compound & method & remark & Ru–H internuclear separation for the new bond in the first-listed product [Å] & Ru–H Mayer bond order in the first product (new bond) & Hirshfeld partial charge on the Ru atom of the first product [e] \\
\hline
RuOF$_4$ + AlH(CH$_3$)$_2$ → RuH(O)F$_3$ + Al(CH$_3$)$_2$F (gas-phase ligand exchange) & ωB97X-D3(BJ) & a species has a lower, rearranged form & 1.56 & 0.89 & 0.88 \\